DFT results

Crystal  System  Theory  Remark  Lowest diagonal component of the elastic dipole tensor in its principal axes, for charge state +2 and a Fermi level at the valence band edge (positive if it swells the crystal) [eV]  Intermediate principal value of the force dipole tensor (elastic dipole, positive for dilation of the crystal) in the +2 charge state, EF at the valence band top [eV]  Maximum principal elastic dipole, charge +2, EF − E_VBM = 0 (positive for expansion) [eV]
monoclinic HfO2  substitutional Mg on the Hf site neighboring substitutional S on the O site, in its lowest form at each charge  DD-r2SCAN  not checked against measurements  4.0  13.0  14.4